| Crystal | Space group | System | Theory | Result |
|---|---|---|---|---|
| CdCuLaAs$_2$ | #156 | Zn dopant on a Cu site (ZnCu), substitution level 1/6 | r²SCAN | unit-cell parameter a 4.283 Å; c-axis length 7.354 Å; avg. dopant–NN distance (3 neighbors) 2.600 Å; relative change in volume per atom 0.464 % |
| scheelite-type ScLiF$_4$ | - | (001) face, 10.0 Å thick film | HSE12s | E$_{vac}$ − E$_{VBM}$ 11.37 eV |